Calculated properties

Q: What does HSE06 hybrid DFT give for an In vacancy near the interface of pseudomorphic In0.5Ga0.5As on InP(001) (2.2 Å into the In0.5Ga0.5As from interface 1, at a site bonded to 4 As) (remark: one site in one model; one charge is only metastable; the defect moves or rebonds away from this site; not converged with the cell's size; this method missed its lab check)?
A: The transition level above valence band of In0.5Ga0.5As (+1/0) is 0.73 eV, the transition level below conduction band of In0.5Ga0.5As (+1/0) is -0.22 eV, the transition level above valence band of InP (+1/0) is 1.20 eV and the transition level below conduction band of InP (+1/0) is 0.13 eV.